First-principles data

| Crystal | Symmetry | Theory | Result |
|---|---|---|---|
| Co₂₁Al₂B₆ | Fm3̄m | r2SCAN | plasma frequency ωp 2.65 eV; RMS Fermi velocity 1.83 ×10⁵ m/s; ρλ 16.4 ×10⁻¹⁶ Ω m²; current spin polarisation P 59 % |
| BaMn2Ge2 | I4/mmm | r2SCAN | plasma frequency ωp 0.88 eV; RMS Fermi velocity 2.01 ×10⁵ m/s; ρλ 136 ×10⁻¹⁶ Ω m²; min. plasma freq. 0.76 eV; maximum Drude plasma frequency 0.93 eV; ρ × λ (best axis) 121 ×10⁻¹⁶ Ω m² |
| Y₄Ir₃ | R3̄m | r2SCAN | plasma frequency ωp 3.66 eV; RMS Fermi velocity 4.97 ×10⁵ m/s; ρλ 18.8 ×10⁻¹⁶ Ω m²; min. plasma freq. 3.54 eV; maximum Drude plasma frequency 3.72 eV; ρ × λ (best axis) 18.2 ×10⁻¹⁶ Ω m² |
| Ru2GaAl | Fm-3m | r2SCAN | plasma frequency ωp 7.23 eV; RMS Fermi velocity 5.69 ×10⁵ m/s; ρλ 5.96 ×10⁻¹⁶ Ω m² |
| La3Ni2Ge4 | C2/m | r2SCAN | plasma frequency ωp 2.39 eV; RMS Fermi velocity 2.84 ×10⁵ m/s; ρλ 27.1 ×10⁻¹⁶ Ω m²; min. plasma freq. 1.57 eV; maximum Drude plasma frequency 2.77 eV; ρ × λ (best axis) 20.2 ×10⁻¹⁶ Ω m² |
| PdAu₁₄Sn | Amm2 | r2SCAN | plasma frequency ωp 5.46 eV; RMS Fermi velocity 8.21 ×10⁵ m/s; ρλ 14.5 ×10⁻¹⁶ Ω m²; min. plasma freq. 5.31 eV; maximum Drude plasma frequency 5.62 eV; ρ × λ (best axis) 14.3 ×10⁻¹⁶ Ω m² |
| ErFe₄Ge₂ | Pnnm | r2SCAN | plasma frequency ωp 3.11 eV; RMS Fermi velocity 3.48 ×10⁵ m/s; ρλ 20.0 ×10⁻¹⁶ Ω m²; min. plasma freq. 2.61 eV; maximum Drude plasma frequency 3.47 eV; ρ × λ (best axis) 18.5 ×10⁻¹⁶ Ω m² |
| FrHPo | Amm2 | r²SCAN+rVV10 | plasma frequency ωp 3.72 eV; RMS Fermi velocity 6.30 ×10⁵ m/s; ρλ 40.8 ×10⁻¹⁶ Ω m²; min. plasma freq. 0.41 eV; maximum Drude plasma frequency 6.41 eV; ρ × λ (best axis) 14.9 ×10⁻¹⁶ Ω m² |
| LaYRu | P6̄2m | r2SCAN | plasma frequency ωp 2.43 eV; RMS Fermi velocity 2.75 ×10⁵ m/s; ρλ 26.6 ×10⁻¹⁶ Ω m²; min. plasma freq. 2.42 eV; maximum Drude plasma frequency 2.45 eV; ρ × λ (best axis) 25.1 ×10⁻¹⁶ Ω m² |
| ScHfZr₂As₄ | P2/m | r2SCAN | plasma frequency ωp 4.79 eV; RMS Fermi velocity 6.38 ×10⁵ m/s; ρλ 14.6 ×10⁻¹⁶ Ω m²; min. plasma freq. 4.57 eV; maximum Drude plasma frequency 4.94 eV; ρ × λ (best axis) 13.8 ×10⁻¹⁶ Ω m² |
| Mg6Ga5Al | Immm | r2SCAN | plasma frequency ωp 8.18 eV; RMS Fermi velocity 12.2 ×10⁵ m/s; ρλ 9.54 ×10⁻¹⁶ Ω m²; min. plasma freq. 7.43 eV; maximum Drude plasma frequency 8.69 eV; ρ × λ (best axis) 8.58 ×10⁻¹⁶ Ω m² |
| TaSi | P213 | r2SCAN | plasma frequency ωp 4.44 eV; RMS Fermi velocity 6.38 ×10⁵ m/s; ρλ 16.2 ×10⁻¹⁶ Ω m² |
| ScCu₄Zn | F4̄3m | r2SCAN | plasma frequency ωp 4.72 eV; RMS Fermi velocity 4.93 ×10⁵ m/s; ρλ 11.3 ×10⁻¹⁶ Ω m² |
| Ag₆Au₅Zn | C2/m | r2SCAN | plasma frequency ωp 7.78 eV; RMS Fermi velocity 12.1 ×10⁵ m/s; ρλ 10.1 ×10⁻¹⁶ Ω m²; min. plasma freq. 7.16 eV; maximum Drude plasma frequency 8.38 eV; ρ × λ (best axis) 8.99 ×10⁻¹⁶ Ω m² |
| La₂Rh₃PdSb₄ | P4̄m2 | r2SCAN | plasma frequency ωp 3.81 eV; RMS Fermi velocity 4.55 ×10⁵ m/s; ρλ 16.3 ×10⁻¹⁶ Ω m²; min. plasma freq. 2.70 eV; maximum Drude plasma frequency 4.27 eV; ρ × λ (best axis) 13.2 ×10⁻¹⁶ Ω m² |
| Hf₂MnAl₃ | P6₃/mmc | r2SCAN | plasma frequency ωp 1.75 eV; RMS Fermi velocity 2.12 ×10⁵ m/s; ρλ 37.0 ×10⁻¹⁶ Ω m²; min. plasma freq. 1.56 eV; maximum Drude plasma frequency 2.09 eV; ρ × λ (best axis) 27.0 ×10⁻¹⁶ Ω m² |